When Ag₂Pt₃Ba in P6/mmm is calculated with DFT-r2SCAN, the principal component of the electric field gradient at the platinum site is -20.8 ×10²¹ V/m² and the EFG asymmetry (Pt) is 0.80.
We ran r2SCAN+rVV10 on IrMnO₆ in C2 and found that its principal component of the electric field gradient at the manganese site is 0.52 ×10²¹ V/m², its magnitude of the Mn quadrupole coupling constant is 4.16 MHz, its highest zero-field quadrupole resonance frequency of the Mn nuclei is 1.10 MHz, its principal component of the electric field gradient at the iridium site is -16.5 ×10²¹ V/m² and its EFG asymmetry (Ir) is 0.62.
When Ir₃ScB₃ in P6₃/m is calculated with DFT-r2SCAN, the principal component of the electric field gradient at the iridium site is 16.1 ×10²¹ V/m² and the EFG asymmetry (Ir) is 0.24.
When Hg₂TlLiBr₆ in C2/c is calculated with r2SCAN+rVV10, the principal component of the electric field gradient at the mercury site is 13.3 ×10²¹ V/m², the EFG asymmetry (Hg) is 0.35, the magnitude of the Hg quadrupole coupling constant is 125 MHz and the highest zero-field quadrupole resonance frequency of the Hg nuclei is 63.7 MHz.
We ran DFT-r2SCAN on Sn₄Au₃RhSr₂ in P4̄m2 and found that its principal component of the electric field gradient at the rhodium site is 0.52 ×10²¹ V/m².
We ran r2SCAN+rVV10 on Ag2Au3S3 in C2 and found that its principal component of the electric field gradient at the silver site is -6.67 ×10²¹ V/m².
When BaAuGe2 in Cmcm is calculated with DFT-r2SCAN, the principal component of the electric field gradient at the gold site is 8.32 ×10²¹ V/m² and the EFG asymmetry (Au) is 0.07.
We ran r2SCAN+rVV10 on Au₂Rb₂Se₃ in C2/c and found that its principal component of the electric field gradient at the gold site is -50.5 ×10²¹ V/m² and its EFG asymmetry (Au) is 0.07.
We ran DFT-r2SCAN on Hg₃KRb₄F₁₂ in Im3̄m and found that its principal component of the electric field gradient at the mercury site is -13.3 ×10²¹ V/m².
We ran DFT-r2SCAN on GaAu₂Ca₈ in Cm and found that its principal component of the electric field gradient at the gold site is 7.03 ×10²¹ V/m², its EFG asymmetry (Au) is 0.24, its magnitude of the Au quadrupole coupling constant is 92.9 MHz and its highest zero-field quadrupole resonance frequency of the Au nuclei is 46.9 MHz.
We ran DFT-r2SCAN on PtFe₂ in Pnma and found that its principal component of the electric field gradient at the platinum site is 1.37 ×10²¹ V/m² and its EFG asymmetry (Pt) is 0.39.
When Pa3Hg in P4/mmm is calculated with DFT-r2SCAN, the principal component of the electric field gradient at the mercury site is 11.3 ×10²¹ V/m², the EFG asymmetry (Hg) is 0.00, the magnitude of the Hg quadrupole coupling constant is 106 MHz and the highest zero-field quadrupole resonance frequency of the Hg nuclei is 52.8 MHz.